Computed values

We ran AM05 on ZrVC2 [R-3m] and found that its resistivity–mean free path product in the basal plane is 13.40 10⁻¹⁶ Ω m² and its out-of-plane (c-axis) ρλ product is 8.788 10⁻¹⁶ Ω m².
When VNb2CN2 [I4/mmm] is calculated with GGA-PBEsol, the resistivity–mean free path product in the basal plane is 4.628 10⁻¹⁶ Ω m², the out-of-plane (c-axis) ρλ product is 9.812 10⁻¹⁶ Ω m², the Voigt-Reuss-Hill Poisson ratio ν_VRH is 0.240, the longitudinal acoustic velocity (polycrystalline average) is 7.925 km s⁻¹, the polycrystalline shear wave velocity is 4.636 km s⁻¹ and the Debye temperature ΘD from the average sound velocity is 707.7 K.
We ran GGA-PBEsol on HfZrN2 [P4/mmm] (in the unit cell of HfZrC2) and found that its resistivity–mean free path product in the basal plane is 6.834 10⁻¹⁶ Ω m² and its out-of-plane (c-axis) ρλ product is 6.785 10⁻¹⁶ Ω m².
When NbC [P-6m2] (on the lattice of MoC) is calculated with r²SCAN, the resistivity–mean free path product in the basal plane is 6.485 10⁻¹⁶ Ω m² and the out-of-plane (c-axis) ρλ product is 7.164 10⁻¹⁶ Ω m².
When AuCu [P4/mmm] (in the unit cell of NiCu) is calculated with GGA-PBEsol, the resistivity–mean free path product in the basal plane is 8.567 10⁻¹⁶ Ω m² and the out-of-plane (c-axis) ρλ product is 6.680 10⁻¹⁶ Ω m².
We ran r²SCAN on Hf2Au [I4/mmm] and found that its resistivity–mean free path product in the basal plane is 19.21 10⁻¹⁶ Ω m² and its out-of-plane (c-axis) ρλ product is 31.14 10⁻¹⁶ Ω m².